compound & symmetry & method & result \\
\hline
CuPdBaSi & R3m, No. 160 & r2SCAN meta-GGA & shortest Cu–Si distance 2.49 Å; shortest Pd–Si distance 2.49 Å; shortest Ba–Cu distance 3.18 Å \\
C6H4F2O & P212121 & r2SCAN+rVV10 & shortest H–O distance 0.98 Å; shortest C–H distance 1.08 Å; shortest C–F distance 1.34 Å; shortest C–O distance 1.36 Å \\
AgCu$_{6}$Pd & P4/mmm, No. 123 & r2SCAN meta-GGA & d$_{NN}$(Cu–Cu) 2.59 Å; shortest Pd–Cu distance 2.59 Å; shortest Cu–Ag distance 2.62 Å \\
AuPdW & P4/nmm, No. 129 & r2SCAN meta-GGA & shortest W–Pd distance 2.72 Å; d$_{NN}$(Au–Au) 2.76 Å \\
U$_{2}$MgK$_{2}$Se$_{6}$ & C2/m, No. 12 & r2SCAN+rVV10 & shortest Mg–Se distance 2.79 Å; shortest U–Se distance 2.83 Å; shortest K–Se distance 3.28 Å \\
CsLaPo2 & R-3m & r2SCAN+rVV10 & shortest La–Po distance 3.32 Å; shortest Cs–Po distance 3.87 Å \\
NH4ZrSnF7 & Pmna & r2SCAN meta-GGA & shortest N–H distance 1.02 Å; shortest H–F distance 1.75 Å; shortest Zr–F distance 2.04 Å; shortest Sn–F distance 2.12 Å \\
Ca2CuAu2 & Immm & r2SCAN meta-GGA & shortest Cu–Au distance 2.63 Å; shortest Ca–Au distance 3.04 Å \\
Sc$_{4}$YS$_{6}$ & Cmcm, No. 63 & r2SCAN meta-GGA & shortest Sc–S distance 2.58 Å; shortest Y–S distance 2.71 Å \\
AlInNa$_{2}$S$_{4}$ & I$\bar{4}$, No. 82 & r2SCAN+rVV10 & shortest Al–S distance 2.25 Å; shortest In–S distance 2.46 Å; shortest Na–S distance 2.74 Å \\
AcLa$_{3}$Na$_{4}$Se$_{8}$ & R$\bar{3}$m, No. 166 & r2SCAN+rVV10 & shortest La–Se distance 3.02 Å; shortest Na–Se distance 3.04 Å; shortest Ac–Se distance 3.08 Å \\
Pd$_{8}$P$_{2}$S & C2/m, No. 12 & r2SCAN meta-GGA & shortest Pd–P distance 2.26 Å; shortest Pd–S distance 2.48 Å \\
Cs5RbF6 & C2/m & r2SCAN meta-GGA & shortest Rb–F distance 2.88 Å; shortest Cs–F distance 2.97 Å \\
Tl$_{3}$RbCl$_{4}$ & Cmmm, No. 65 & r2SCAN+rVV10 & shortest Tl–Cl distance 3.19 Å; shortest Rb–Cl distance 3.21 Å \\
GaLa$_{2}$SbO$_{7}$ & Imma, No. 74 & r2SCAN meta-GGA & shortest Sb–O distance 1.99 Å; shortest Ga–O distance 2.02 Å; shortest La–O distance 2.27 Å \\
AuCu$_{5}$ & Cm, No. 8 & r2SCAN meta-GGA & d$_{NN}$(Cu–Cu) 2.45 Å; shortest Cu–Au distance 2.62 Å \\
GaAg$_{6}$Mg$_{5}$ & Immm, No. 71 & r2SCAN meta-GGA & shortest Ag–Ga distance 2.77 Å; shortest Mg–Ag distance 2.82 Å \\
Mo$_{2}$NbGe$_{6}$ & C222, No. 21 & r2SCAN meta-GGA & d$_{NN}$(Ge–Ge) 2.63 Å; shortest Mo–Ge distance 2.63 Å; shortest Nb–Ge distance 2.67 Å \\
Ba2TiRuO6 & Fm-3m & r2SCAN meta-GGA & shortest Ti–O distance 1.99 Å; shortest Ru–O distance 2.01 Å; shortest Ba–O distance 2.83 Å \\
Ni$_{4}$Y$_{2}$As$_{3}$P & P$\bar{4}$m2, No. 115 & r2SCAN meta-GGA & shortest Ni–As distance 2.30 Å; shortest Ni–P distance 2.30 Å; shortest Y–As distance 3.06 Å \\
Y2SiTe & R-3m & r2SCAN+rVV10 & shortest Y–Si distance 2.89 Å; shortest Y–Te distance 3.15 Å \\
NH$_{4}$BH$_{4}$ & Pma2, No. 28 & r2SCAN+rVV10 & shortest N–H distance 1.03 Å; shortest H–B distance 1.22 Å \\
ZnY$_{2}$Te & R$\bar{3}$m, No. 166 & r2SCAN+rVV10 & shortest Y–Zn distance 2.95 Å; shortest Y–Te distance 3.07 Å \\
ZnPt$_{9}$Fe$_{2}$ & P4/mmm, No. 123 & r2SCAN meta-GGA & shortest Fe–Pt distance 2.72 Å; d$_{NN}$(Pt–Pt) 2.74 Å; shortest Pt–Zn distance 2.75 Å \\